GGA-PBEsol predicts that a rutile TiO<sub>2</sub> supercell (8 formula units) with 1 Ge substituting for Ti ((101)-oriented film, in-plane lattice fixed to that of MoO<sub>2</sub>, space group P1, axes as in undistorted rutile) (remark: the same calculation in PBEsol on the r2SCAN+rVV10 structure missed its lab check) has a high-frequency dielectric constant along a of 5.83, an ion-clamped dielectric constant along b of 6.09 and a cc component of the high-frequency dielectric tensor ε<sub>∞</sub> of 7.79.
DD-r2SCAN gives a Tc atom occupying a Ga lattice site in InGaZnO4 (P2/m, monoclinic) (with its cations ordered, in its lowest form at each charge) (remark: not checked against measurements) a charge-state transition level (0/1+) referenced to the VBM of 3.13 eV, a dε(+1/0)/dP, referenced to the VBM of -1 meV/GPa and a pressure coefficient of the (+1/0) transition level relative to the conduction band, as depth below the CBM of 24 meV/GPa.
r²SCAN gives an extra Mo atom in amorphous Ir45Ta55 (relaxed from the largest voids, mean over sites) (remark: not checked against measurements; a learned potential made the glass) a dissolution energy relative to bulk Mo of 0.66 eV and a solution energy at the transition state of the lowest-barrier hop (bulk Mo reference) of 2.22 eV.
PBE0-D3(BJ)//ωB97X-D3(BJ) predicts that the gas-phase ion-pair formation e⁻ + SbF4 → SbF3⁺ + F⁻ + e⁻ (remark: not checked against measurements) has a reaction threshold energy from thermochemistry at 0 K of 10.34 eV.
CCSD(T)//ωB97X-D3(BJ) gives the gas-phase dissociative electron attachment e⁻ + AlCl2(SMe) → AlCl(SMe) + Cl⁻ (remark: not checked against measurements) a reaction threshold energy from thermochemistry at 0 K of 1.49 eV.
HSE06 gives Al,Ce-codoped polar orthorhombic (Pca2_1) HfO<sub>2</sub> with Al on 6.25% and Ce on 3.12% of the cation sites and compensating vacancies on 1.56% of the O sites (zero stress, single Hf<sub>29</sub>Al<sub>2</sub>CeO<sub>63</sub> SQS, single domain, axis 1 ∥ long axis, axis 3 ∥ P (fluorite reference)) (remark: not checked against measurements) a piezoelectric coefficient e<sub>33</sub> of -1.40 C m⁻², a piezoelectric coefficient e<sub>31</sub> of -1.73 C m⁻², a piezoelectric coefficient e<sub>32</sub> of -1.34 C m⁻², a piezoelectric coefficient e<sub>15</sub> of -0.23 C m⁻² and a piezoelectric coefficient e<sub>24</sub> of 0.62 C m⁻².
RPBE//rev-vdW-DF2 gives the ring-opening step cyclo[CH(O)CHCHCHCH]* -> CHCHCHCHCHO* on the Cu(111) surface (remark: not checked against measurements) a reaction energy with each species adsorbed separately of 0.09 eV.
r²SCAN gives Cu on N's site in VN (P-6m2) a Bader charge on Cu of -0.49 e, a local magnetic moment on Cu of 0.15 μ_B, a defect relaxation volume of 10.6 Å^3, a nearest Cu–V separation of 2.20 Å and a nearest Cu–N separation of 2.63 Å.
r²SCAN gives Cu<sub>i</sub> in zinc-blende AlAs (F-43m) (lowest-energy structure on the migration pathway) (remark: not checked against measurements) a one third of the trace of the isotropic elastic dipole tensor, Tr(P)/3, in the +1 charge state with the Fermi energy at the valence-band edge (positive if the defect expands the lattice) of 2.7 eV.
r2SCAN on r2SCAN+rVV10 geometries predicts that a surface O atom (bonded to Si, and to W of the adsorbate; 0.5 Å below the adsorbate-free surface's top heavy atom) beside reacted WF6 (split into F5W (on O) and F (on Si)) on amorphous SiO2 with 4.1 OH per nm² (coverage 0.69 per nm²) (remark: one small patch, and a learned potential made the glass; the surface is metastable, as it has a lower form; other products may be lower) has a Bader atomic charge q(O) in the electronic ground state of -1.28 e and a QTAIM charge of O in the presence of the core hole, including the hole's charge of -0.78 e.
r²SCAN predicts that an O atom (bonded to 1 In and 3 Zn; 3.26 Å from the defect) at interstitial H (charge +1; as a hydroxyl; nearest metals Zn at 2.5 Å, Zn at 2.5 Å, In at 2.5 Å, Ga at 2.8 Å and Ga at 2.8 Å) in amorphous In-Ga-Zn oxide (In:Ga:Zn = 4:2:3) (remark: not checked against measurements; a learned potential made the glass; without the cell's charged background, about 0.2 eV higher per unit of positive charge; with the core hole its sign may differ) has an O 1s binding energy shift without final-state effects, relative to the O average in the defect-free film of 0.27 eV and an initial-state contribution to the O 1s binding energy shift, referenced to the same atom with no defect present of 0.13 eV.
scalar-relativistic Hartree-Fock gives a two-atom system of uncharged Ca and Te in free space (lowest-lying state found, measured from the free-atom dissociation limit) (remark: not checked against measurements) an E<sub>int</sub> at R = 1.2 Å of 89.53 eV, an E<sub>int</sub> at R = 1.3 Å of 62.34 eV, an E<sub>int</sub> at R = 1.4 Å of 44.06 eV, an E<sub>int</sub> at R = 1.5 Å of 31.23 eV, an E<sub>int</sub> at R = 1.6 Å of 22.36 eV and an E<sub>int</sub> at R = 1.8 Å of 11.10 eV.
GGA-PBEsol gives the Al adatom on fcc Al(111) (in a larger cell of 150 sites, ideal cut) (remark: the same calculation in r2SCAN missed its lab check) a migration barrier of 0.03 eV.
DLPNO-CCSD(T)/CBS//B3LYP-D4 plus ωB97M-V/SMD solvation with no outer waters and a literature proton hydration energy predicts that C<sub>4</sub>H<sub>5</sub>O<sub>6</sub>⁻ = C<sub>4</sub>H<sub>4</sub>O<sub>6</sub>²⁻ + H⁺ in water (ligand, in any protonation state: L-tartrate) (remark: the same calculation in ωB97M-V/SMD missed its lab check; the method's mean absolute error on like measurements is 3.2 log units) has a pK_a at 25 °C of 6.4.
HSE06 gives the N<sub>O</sub>-H<sub>i</sub> complex in monoclinic HfO<sub>2</sub> (on O bonded to 3 Hf at 2.08 Å on average, magnetization 1 μB per cell at charge +3 and 0 μB per cell at charge +2, not the lowest-energy form at charge +3) (remark: it has rearranged away from the named sites; one charge is never the lowest (negative U); the pair isn't bound at some charges; the host also self-traps holes; from an extrapolated curve; such barriers missed their lab check, and real ones can be far lower) an activation barrier for capture of a hole at charge +2, Marcus model of 0.12 eV.
LAK on r2SCAN geometries gives an In atom (neighbours O at 2.06, 2.09, 2.09, 2.15 and 2.20 Å; nearest metal Zn at 3.01 Å; 4.21 Å from the defect) at interstitial H (charge 0; as H on metal; nearest metals Zn at 1.7 Å, In at 2.2 Å, Zn at 2.3 Å, In at 2.6 Å and Zn at 2.9 Å) in amorphous In-Zn oxide (In:Zn = 1:1) (remark: a learned potential made the glass; the structure isn't a minimum in HSE06; the isotropic part lacks core polarization; this form is never the stable one in HSE06) an isotropic part of the ¹¹⁵In hyperfine tensor of -43.9 MHz, a smallest-magnitude eigenvalue of the In-115 hyperfine matrix of -39.2 MHz, a middle eigenvalue of the In-115 hyperfine matrix (ordered by magnitude) of -45.1 MHz and an A<sub>max</sub>(¹¹⁵In) (hyperfine principal value of largest magnitude) of -47.4 MHz.